compound; space group; system; functional; remark; directionally averaged hole effective mass (harmonic mean) [m₀]
tin monoxide; Pca2₁, orthorhombic; two-dimensional crystal, 2 layers; vdW-DF; -; 3.500
Sb2InS4Cl; P-1; -; DFT (PBEsol); doubtful; 0.473